Computed values

## 4H-SiC (P63mc), K on Si's site, 4H polytype, quasi-cubic (k) Si site, charge +1, 2 unpaired electrons
HSE06 results
remark: from a small supercell, whose images affect the defect strongly
K–C interatomic distance (4 closest C neighbours): 2.32 Å
longitudinal force constant ΦL(K–C) for the 4 C atoms nearest to K: 6.3 eV/Å²